Simulation summary

Rb2SeCl6 (space group Fm-3m) by r2SCAN+D3(BJ) (remark: doubtful: it includes the strain energy of another functional's geometry) -> formation energy -1.39 eV per atom
BN (space group F-43m) by HISS -> calculated band gap 6.69 eV [expt.: band gap = 6.4 eV (zincblende, 300 K)]
Cu2MnGeSe4 (space group I-42m) by DFT (PBEsol) -> density of states within about 0.4 eV of the Fermi level 0.228 states/eV per atom, spin polarisation near the Fermi level 13.47 %, shear modulus (Hill average) 22.12 GPa, Young's modulus (Hill average) 59.76 GPa, elastic constant C11 84.95 GPa, elastic constant C12 61.77 GPa
CaMg2S3 (space group Immm, no. 71) by ωB97X -> calculated band gap 8.94 eV
MoZn (space group P2_1/m, no. 11) by AM05 -> calculated band gap 0.00 eV
ZnN (space group F-43m, no. 216), cell parameters taken from CoN by DFT (r2SCAN) -> mean distance to the nearest neighbour 1.825 Å, mean distance from the Zn site to its 4 nearest neighbours 1.825 Å
Cd6Te5Se (space group Cm, no. 8), biaxial ε∥ = +0.75%, (010) plane by hybrid DFT (HSE06) -> lattice constant a 22.85 Å, lattice constant b 4.560 Å, lattice constant c 8.004 Å, density 5.579 g/cm³, mean distance to the nearest neighbour 2.789 Å, shortest distance from Se to its first shell of neighbours 2.689 Å
Ag3PdAl3 (space group I4mm, no. 107) by PET-OMAD-S (machine-learned potential) -> highest zone-centre vibration of the computed cell 313.2 cm⁻¹
ScGaF6 (space group R-3, no. 148) by DFT (r2SCAN) -> static dielectric constant 6.8
kotulskite (PdTe), [0001] axis strained uniaxially by -1.5% by hybrid DFT (HSE06) -> calculated band gap 0.00 eV [expt.: unstrained PdTe (NiAs type, P63/mmc): band gap = 0 eV (a metal, no gap)]
Ga4Se3STe2 (space group Cm, no. 8) by WC (remark: doubtful: it includes the strain energy of another functional's geometry) -> energy of mixing from Ga2Se2Te and Ga2S2Te in the I41md structure 0.008 meV/atom
zinc-blende GaN (space group F-43m, no. 216), [111] axis strained by +3%, remaining dimensions unchanged by MS-B86bl -> energy relative to the unstrained cell 8.827 meV/atom, uniaxial stress, positive in tension 9.851 GPa